At the r2SCAN+rVV10 level, BiCaBr₂ (R3̄m) shows a calculated density of 4.93 g/cm3.